Calculated properties

Formula & Symmetry & Case & Method & Remark & Result \\
\hline
ordered Mg₀.₇₅Cd₀.₂₅Te & P4̄3m, No. 215 & Y_Cd, ordered phase of the alloy & r2SCAN+rVV10 & - & r_min(Y–Te), charge state q = 0 2.98 Å; displacement of Y from the lattice site in charge state 0 0.01 Å \\
pristine palladium (111) substrate & - & Xe atom (bonded to Pd of the surface) of reacted XeF2 (split into Xe (on Pd) and 2 × F (on Pd)), surface concentration Γ = 0.95 nm⁻² & PBEsol ΔSCF on r2SCAN+rVV10 geometries & its lab check passed, but had no case like this; other products may be lower & Xe 3d5/2 binding energy (referenced to the Fermi level, calibrated to one measured line) 669.47 eV \\
reaction Si3H8* + F* → SiH3SiH2SiH2* + HF* on Si-terminated PtSi(011) (axes b < a < c) precovered with 5.1 F per nm² & - & simulation cell of 1.58 nm² in the surface plane & rev-vdW-DF2 & this method missed its lab check on clean surfaces' barriers; the clean surface's value is doubtful & ΔETS relative to the clean surface (gas-phase reference for both) 1.13 eV \\
reaction AlCl* + H* → Al* + HCl* on Al/Cu-terminated η2-CuAl(001) (axes b < c < a) & - & - & rev-vdW-DF2 & - & breaking Al-Cl bond distance at the TS 2.76 Å; length of the forming Cl-H bond in the transition state 1.43 Å; ν‡ (magnitude of the imaginary frequency, fixed slab) 199 cm^-1; Bader charge on the adsorbate in the transition state (net) 0.03 e; ZPE correction to the forward barrier -0.05 eV \\
F⁻ attack on the Si-N bond of Si(NH₂)₂-NH in the Si(NH₂)₂NH(SiH₂NH)₃ ring, a silicon nitride cluster model, in water & - & 3 added explicit waters, c(etchant) = 1 mol/L, associative path instead of the lowest path located & ωB97M-V/SMD//B3LYP-D4 & this method missed its lab check; ωB97M-V's Si-N barriers are far below those from measured etch rates & Gibbs energy of activation at 25 °C taken as the largest increase from the reactants or any preceding minimum 91.8 kJ mol⁻¹ \\
amorphous In-Ga oxide (In:Ga = 1:5) & - & O atom (of a hydroxyl; neighbours Ga at 1.93 Å (which has 4 O), Ga at 2.03 Å (5 O), In at 2.46 Å (6 O); H at 0.997 Å; 1.0 Å from the defect) at interstitial H (charge +1; as a hydroxyl; nearest metals Ga at 2.5 Å, In at 2.6 Å, Ga at 2.6 Å, Ga at 2.7 Å and In at 2.8 Å) & LAK ΔSCF on r2SCAN geometries & a learned potential made the glass; without the cell's charged background, about 0.2 eV higher per unit of positive charge & EB(O 1s) − ⟨EB(O 1s, defect-free film)⟩ 2.01 eV \\
Nd-doped anatase TiO₂ with 1 Nd on the Ti sublattice and 1 H at interstitial sites per 16 f.u. & - & minimum-energy configuration found, unstressed, SG Pm, ideal anatase axes a ≤ b, single-domain, T = 0 K, clamped strain & LDA & the same calculation in r2SCAN+rVV10 missed its lab check & effective k value along b over ±1 MV/cm 46.5; change in polarization along b on applying 1 MV/cm 4.03 μC/cm2; stored energy density at 1 MV/cm along the b axis 2.01 J/cm³ \\
gaseous BMeCl & - & name: chloro(methyl)boron & binary-encounter-Bethe (BEB) theory on G0W0 levels//ωB97X-D3(BJ) & not checked against measurements & electron energy at the ionization cross section maximum 68 eV \\